Task: estimate the r²SCAN+rVV10 result for La3PaO7 (Cmcm, no. 63).
Answer: mass per unit volume 7.05 g/cc, decomposition energy (negative if stable) 20 meV atom⁻¹ and crystal binding energy relative to isolated atoms 7.47 eV per atom

Task: estimate the r²SCAN+rVV10 result for 1T-VS2 (P-3m1).
Answer: energy per unit area required to peel a layer from the bulk 23.5 meV/Å² and exfoliation energy per unit area without the van der Waals term 5.3 meV/Å²

Task: estimate the optB86b-vdW result for BaCdSi (P4/nmm).
Answer: V/N 27.7 A^3/atom

Task: estimate the r²SCAN+U+rVV10 result for the (010) surface plane of triclinic CuWO4 (P-1, no. 2) (on: cation).
Answer: E_ads(CO) on a metal or metalloid ion -0.60 eV, E_ads(H2O) on a metal or metalloid ion -0.98 eV and ΔΔE_ads(CO − H2O) at a metal/metalloid ion site 0.38 eV

Q: What does r²SCAN+rVV10 give for V9Te8 (P1, no. 1)?
A: The net magnetization is 0.00 μB per atom.

Task: estimate the r²SCAN+rVV10 result for BaCu2TiS4 (Ama2, no. 40).
Answer: K_0 48 GPa

Q: What does RPBE give for the (001) surface of Nb9Ir26Zn9 (C2/m) (slab: large)?
A: The energy of hydrogen adsorption with the revised Perdew–Burke–Ernzerhof (RPBE) functional is -0.02 eV.

Q: What does DFT (r2SCAN) give for Nd3Ac5O12 (P3m1)?
A: The V/N is 17.3 A^3/atom.

Task: estimate the DFT (r2SCAN) result for MgCd4O5 (I4/m, no. 87).
Answer: V/N 12.4 A^3/atom

Task: estimate the DFT (r2SCAN) result for CuSc7S6 (R-3, no. 148).
Answer: modulus of elasticity in shear 63 GPa and modulus of elasticity 156 GPa

Task: estimate the DFT (r2SCAN) result for the (111) surface plane of Mn2Co3Ni (Cmmm, no. 65).
Answer: surface energy 2.38 J/m²

Task: estimate the DFT (r2SCAN) result for the (001) surface plane of Ta4Re3Pd (P4/mmm, no. 123).
Answer: work function 4.07 eV

Q: What does r²SCAN+rVV10 give for Lu4Pd3 (I4/mmm, no. 139)?
A: The net magnetization is 0.00 μB per atom.

Task: estimate the DFT (r2SCAN) result for the (31-2) surface plane of Sc4ZrN4 (C2/m, no. 12).
Answer: surface energy 1.43 J/m²

Task: estimate the the study of a defect (r²SCAN, against HSE06's band edges, with one trapped carrier's self-interaction removed) result for the H interstitial (H_i) in ZnGa6Ge2S14 (C2, no. 5).
Answer: defect formation enthalpy at mid-gap E_F under the growth conditions most favourable to the defect 0.87 eV

Task: estimate the DFT (r2SCAN) result for Cs2KYH4F2 (I4/mmm, no. 139).
Answer: mass per unit volume 3.33 g/cc, decomposition energy (negative if stable) 30 meV atom⁻¹ and crystal binding energy relative to isolated atoms 3.21 eV per atom